compound & case & functional & remark & result \\
\hline
gaseous Cu(acac)(CNMe) & name: (acetylacetonato)(methyl isocyanide)copper & binary-encounter-Bethe (BEB) theory on G0W0 levels//ωB97X-D3(BJ) & not checked against measurements & total ionisation cross section σ$_{ion}$ for 8 eV electrons 0.0787 Å²; total ionisation cross section σ$_{ion}$ for 10 eV electrons 0.810 Å²; total ionisation cross section σ$_{ion}$ for 12 eV electrons 1.84 Å²; total ionisation cross section σ$_{ion}$ for 15 eV electrons 4.18 Å²; total ionisation cross section σ$_{ion}$ for 20 eV electrons 9.51 Å²; total ionisation cross section σ$_{ion}$ for 30 eV electrons 17.6 Å² \\
gaseous Mo(CO)(NO) & name: carbonyl(nitrosyl)molybdenum & binary-encounter-Bethe (BEB) theory on G0W0 levels//ωB97X-D3(BJ) & not checked against measurements; a ground state's spin is unsure & total ionisation cross section σ$_{ion}$ for 8 eV electrons 0.205 Å²; total ionisation cross section σ$_{ion}$ for 10 eV electrons 1.25 Å²; total ionisation cross section σ$_{ion}$ for 12 eV electrons 2.37 Å²; total ionisation cross section σ$_{ion}$ for 15 eV electrons 3.80 Å²; total ionisation cross section σ$_{ion}$ for 20 eV electrons 6.48 Å²; total ionisation cross section σ$_{ion}$ for 30 eV electrons 10.1 Å² \\
gaseous Ru(C2H4)(CO)3 & name: tricarbonyl(ethylene)ruthenium & binary-encounter-Bethe (BEB) theory on G0W0 levels//ωB97X-D3(BJ) & not checked against measurements & total ionisation cross section σ$_{ion}$ for 8 eV electrons 0.00465 Å²; total ionisation cross section σ$_{ion}$ for 10 eV electrons 0.616 Å²; total ionisation cross section σ$_{ion}$ for 12 eV electrons 1.63 Å²; total ionisation cross section σ$_{ion}$ for 15 eV electrons 3.29 Å²; total ionisation cross section σ$_{ion}$ for 20 eV electrons 7.34 Å²; total ionisation cross section σ$_{ion}$ for 30 eV electrons 13.7 Å² \\
gaseous Rh(NH2) & name: amidorhodium & binary-encounter-Bethe (BEB) theory on Hartree-Fock orbitals with an ωB97M-V threshold & not checked against measurements & total ionisation cross section σ$_{ion}$ for 8 eV electrons 0.0383 Å² \\
gaseous Co(allyl)(CO)3 & name: (allyl)tricarbonylcobalt & binary-encounter-Bethe (BEB) theory on Hartree-Fock orbitals with an ωB97M-V threshold & not checked against measurements; its ionization threshold is unsure & total ionisation cross section σ$_{ion}$ for 8 eV electrons 0.0431 Å²; total ionisation cross section σ$_{ion}$ for 10 eV electrons 0.384 Å²; total ionisation cross section σ$_{ion}$ for 12 eV electrons 0.877 Å²; total ionisation cross section σ$_{ion}$ for 15 eV electrons 1.81 Å² \\